1. Sr2CaAg2 (space group P4/mbm), neutral Ag-on-Ca antisite, 30-atom cell, from the pure elements: DFT-HSE06 (remark: doubtful: it includes the strain energy of another functional's geometry) formation energy 0.07 eV
2. Ti3CoS6 (space group R-3), (11-20) surface, 5.7 Å film: DFT-r2SCAN electron work function 5.26 eV
3. Hf5Se4 (space group I4/m): DFT-r2SCAN a-axis lattice constant 10.43 Å, c-axis length 3.504 Å
4. Zr3Ga5 (space group Cmcm, orthorhombic), Li_Ga (site 1 of 3), site fraction 1/20: DFT-r2SCAN a-axis lattice constant 8.822 Å, lattice parameter b 7.084 Å, c-axis length 9.066 Å, mean distance between the dopant and its 11 nearest neighbours 2.834 Å, relative variation of the volume per atom -0.164 %